Q: What does PBE give for NiPtFeMn [Pmmm] (+3% uniaxial strain along [100])?
A: The calculated band gap is 0.00 eV.

Task: estimate the PET-OMat-S (machine-learned potential) result for ordered Sn₀.₇₅Si₀.₂₅C [P-43m].
Answer: volume 14.7 Å³ per atom

Q: What does SevenNet-l3i5 (machine-learned potential) give for MgZn5O6 [Cm] (-1.6% biaxial strain in the (001) plane)?
A: The volume is 12.2 Å³ per atom.

Q: What does GW (G0W0 from PBE) give for GaAlSb2 [P3m1]?
A: The calculated band gap is 0.74 eV.

Task: estimate the PBE result for V₁₂Ca₂As₄P₃ [P-6].
Answer: lattice constant a 10.26 Å and lattice constant c 3.406 Å

Task: estimate the MACE-MPA-0 (machine-learned potential) result for α-NiS [P6₃/mmc] (started as P-3m1).
Answer: formation energy -0.27 eV per atom
Experiment gives it a formation enthalpy of -92.8 kJ/mol (NiAs type, 298 K).

Task: estimate the RPBE result for rocksalt SiC (remark: doubtful: it includes the strain energy of another functional's geometry).
Answer: energy relative to the P3m1 structure 751.6 meV/atom

Task: estimate the LDA result for Nb₂TaC₃ [Immm].
Answer: lowest optical phonon at the zone centre (negative if imaginary) 141.4 cm⁻¹

Q: What does rev-vdW-DF2 give for ordered Sn₀.₅Ge₀.₅Te₂ [Cmc2₁] (+1.5% biaxial strain in the (010) plane, other dimensions held)?
A: The mean distance to the nearest neighbour is 2.818 Å, the shortest distance from Sn to its first shell of neighbours is 2.924 Å and the longest distance from Sn to its first shell of neighbours is 3.101 Å.

Task: estimate the PET-OMat-S (machine-learned potential) result for Hg₃Sb [Pm-3m].
Answer: elastic constant C11 52.11 GPa, elastic constant C12 32.69 GPa and elastic constant C44 -11.02 GPa

Task: estimate the r2SCAN result for ordered Si₀.₅Ge₀.₅ [P3m1].
Answer: calculated smallest direct gap 0.814 eV

Q: What does r2SCAN give for ordered Co₂Si₀.₂₅Ge₀.₇₅ [P-6m2] (at 5 GPa)?
A: The density of states within about 0.4 eV of the Fermi level is 0.958 states/eV per atom.

Q: What does SCAN give for ordered Hf₀.₂₅Ti₀.₇₅O₂ [C222] (+2.25% uniaxial strain along [100], other dimensions held)?
A: The mean electron effective mass is 0.73 electron masses.

Task: estimate the PET-OMat-S (machine-learned potential) result for In₂Cu₂PdNi [P-6m2].
Answer: volume 15.7 Å³ per atom

Q: What does LDA give for MoMnO₄ [Cmmm] (-0.5% biaxial strain in the (010) plane)?
A: The longest distance from Mo to its first shell of neighbours is 1.979 Å and the strain normal to the (010) plane is 0.213 %.

Q: What does HSE06@PBE give for PdCs₂C₂ [P-3m1] (at 0.5 GPa)?
A: The calculated band gap is 2.76 eV.